DFT results

(110)-oriented tetragonal Sc₂Rh₅GaB₂ surface [P4/mbm], terminated by ScRh₂ over B
functional: r2SCAN meta-GGA
work function: 4.3 eV

(210)-oriented tetragonal Mg₂Ir₅GeB₂ surface [P4/mbm], terminated by Mg over 2 Ir (out of Ir₃Ge) and Mg
functional: r2SCAN meta-GGA
work function: 4.6 eV

(20-1)-oriented monoclinic Mn₄As₃ surface [C2/m], terminated by Mn over As
functional: r2SCAN meta-GGA
work function: 4.6 eV

(101)-oriented tetragonal Sc₄Pt₅In surface [P4/mmm], terminated by ScPt over ScPt, ScPt and PtIn
functional: r2SCAN meta-GGA
work function: 3.9 eV

LaNiO3 [Pnma], (001) surface, ending in 2 O over O
functional: r2SCAN meta-GGA
work function: 5.7 eV

(001)-oriented orthorhombic Sc₂Mo₃Ge₄ surface [Pnma], terminated by 2 Sc over Mo₂Ge
functional: r2SCAN meta-GGA
work function: 3.7 eV

SrIn [Fdd2], (111) surface, ending in half a plane of In over Sr
functional: r2SCAN meta-GGA
work function: 3.1 eV

(001)-oriented monoclinic Zr₅Te₈ surface [C2/m], terminated by Te over 2 Te
functional: r2SCAN+rVV10
work function: 5.2 eV